Computed values

Compound  System  Method  Remark  E_LUMO − E_vac of the slab (after the step, any gaseous product desorbed) [eV]
fluorine-terminated silicon (110) with one Si-F bond per top-layer atom  etch step (*Si)(*SiF)2SiF + MeOH(g) → (*Si)(*SiF)2Si(OCH3) + HF(g) (MeOH replacing F), cell area 1.25 nm²  HSE06-D3(BJ)//r²SCAN+rVV10  its k-points omit Γ, so the gap may be too wide  -4.48